We ran r2SCAN on a (1 0 1)-oriented CoCr2B2 surface (P4/mbm, tetragonal) (slab thickness = 5.2 Å) and found that its total magnetic moment per atom is 1.02 Bohr magnetons per atom. We ran PBEsol on CuRu4Zr5 (P4/mmm, tetragonal) and found that its formation energy from the elements is -0.53 eV atom⁻¹. When a neutral copper vacancy (next to 4 Ag, 6 Cu and 2 Ti) in Cu4AgTi3 (Pmm2, orthorhombic) (vs. pure elements, 32 atoms/cell) is calculated with PET-OMat-S (machine-learned potential), the defect formation energy is 0.88 eV. We ran LDA on a bismuth substitutional on germanium in double perovskite La2MgGeO6 (site fraction 1/7) and found that its total magnetization of the cell is 0.999 Bohr magnetons and its maximum local spin moment is 0.208 Bohr magnetons. We ran LDA on a (1 1 0)-oriented Heusler AlNi2V surface (slab thickness = 6.1 Å) (remark: doubtful: it includes the strain energy of another functional's geometry) and found that its surface energy γ is 2.31 J m-2. When the (100) surface of HfTaGe (I4/mmm) (7.7 Å film) is calculated with r2SCAN, the surface energy γ is 2.49 J m-2. When a neutral aluminum-on-gold antisite (5-fold site) in Al4Au3IrLa2 (P-4m2, tetragonal) (vs. pure elements, 30 atoms/cell) is calculated with PBEsol, the defect formation energy is 1.10 eV. We ran r2SCAN+D3(BJ) on a neutral Nb vacancy (site 1 of 2) in TaNb2MoS8 (Pmm2) (24-atom cell) and found that its mean outward displacement of first-shell atoms from the defect site is 0.060 angstrom and its maximum displacement of a host atom from its unrelaxed position is 0.118 angstrom. When a germanium substitutional on arsenic (5-fold site) in Ni3Ca2As4 (P4mm, tetragonal) (site fraction 1/16) is calculated with r2SCAN, the cell parameter a is 4.063 angstrom, the lattice parameter c is 9.600 angstrom, the avg. dopant–NN distance (5 neighbors) is 2.387 angstrom and the volume change per atom is 0.145 %. When NiIrCr (P2_1/m, monoclinic) is calculated with vdW-DF-cx, the near-Fermi-level density of states (DOS, window half-width ≈ 0.2 eV) is 0.807 states/eV per atom. We ran HSE06 on a neutral H interstitial in FeNiAs (P31m) (27-atom cell) (remark: not the ground state) and found that its near-Fermi-level density of states (DOS, window half-width ≈ 0.4 eV) is 0.256 states/eV per atom, its spin polarization near the Fermi level is 13.86 %, its total magnetization of the cell is 24.84 Bohr magnetons and its maximum local spin moment is 3.250 Bohr magnetons. When a neutral Te vacancy (site 3 of 4) in MgHg4SeTe4 (Imm2) (30-atom cell, from the pure elements) is calculated with r2SCAN, the defect formation energy is 1.81 eV. When Al2Ru4Sc3Lu3 (I4/mmm, tetragonal) is calculated with OFR2 (remark: doubtful: it includes the strain energy of another functional's geometry), the formation energy from the elements is -0.52 eV atom⁻¹. When a neutral native iron interstitial in Fe2Y3Ge7 (P2/m, monoclinic) (calculated in a cell of 24 atoms) is calculated with HISS, the near-Fermi-level density of states (DOS, window half-width ≈ 0.4 eV) is 0.269 states/eV per atom, the spin polarization near the Fermi level is -15.54 %, the total magnetization of the cell is 10.18 Bohr magnetons and the maximum local spin moment is 2.449 Bohr magnetons. We ran r2SCAN on Ga3Ir3Ti2HfCa3 (Imm2, orthorhombic) and found that its directional harmonic mean hole mass ⟨1/m_h*⟩⁻¹ is 0.792 m₀, its G_VRH is 51.63 GPa, its Hill Young's modulus E_H is 137.1 GPa, its excess enthalpy over a mechanical mixture of F-43m CaTiIrGa and F-43m CaHfIrGa is -0.469 meV per atom, its Voigt-Reuss-Hill Poisson ratio ν_VRH is 0.327 and its longitudinal acoustic velocity (polycrystalline average) is 4.568 km s⁻¹. We ran r2SCAN on the (110) surface of MgVCo2 (P4/mmm) (4.0 Å film) (remark: doubtful) and found that its surface energy γ is 1.97 J m-2. When a neutral silicon vacancy in Ir2CaSi (I4_1/amd, tetragonal) (vs. pure elements, 32 atoms/cell) is calculated with GAM (remark: doubtful: it includes the strain energy of another functional's geometry), the defect formation energy is 3.25 eV. When a neutral gallium-on-palladium antisite in Ga2PdPtCa (P4/nmm, tetragonal) (calculated in a cell of 30 atoms) is calculated with HSE06, the near-Fermi-level density of states (DOS, window half-width ≈ 0.4 eV) is 0.395 states/eV per atom. When a (001) film of Ba3Au2Ge4 (about 9 Å thick (on the ordered crystal's own axes), with Sr for the outermost Ba) is calculated with PBEsol, the near-Fermi-level density of states (DOS, window half-width ≈ 0.2 eV) is 0.717 states/eV per atom. When a fluorine substitutional on chlorine (site 2 of 3) in La2H2Cl3I (P3m1, trigonal) (site fraction 1/12) is calculated with r2SCAN+D4, the substitution energy E_sub is -1.62 eV. When a sheet of Ge2S3Te is calculated with HSE12, the calculated band gap is 0.00 eV. We ran LDA on MnSrSi (P4/nmm, tetragonal) (remark: doubtful: it includes the strain energy of another functional's geometry) and found that its formation energy from the elements is -0.27 eV atom⁻¹. We ran optB88-vdW on the (110) surface of Ru2Al3 (I4/mmm) (4.3 Å film) and found that its electron work function is 4.84 eV. We ran HSE06 on a neutral As vacancy (site 2 of 5) in GaAl5PAs5 (Pmm2) (24-atom cell, from the pure elements) (remark: doubtful: it includes the strain energy of another functional's geometry) and found that its defect formation energy is 4.00 eV.